compound	system	theory	remark	result
In in place of one Sc atom in the top plane of the Sc-terminated ScSi(010) surface	axes c < a < b, In relaxes off the site	rev-vdW-DF2	run without spin, though it may be magnetic	height of In above the clean surface's top atoms 0.82 Å; displacement of In from the lattice site 0.82 Å; distance from In to the nearest Si 3.00 Å; Bader charge of In 0.24 e; largest displacement of a host atom 0.06 Å
In substituting for one Ru atom at a depth of 2.3 Å in Ru(10-11)	-	rev-vdW-DF2	-	height of In above the clean surface's top atoms -2.29 Å; displacement of In from the lattice site 0.01 Å; distance from In to the nearest Ru 2.72 Å; Bader charge of In 0.58 e; largest displacement of a host atom 0.18 Å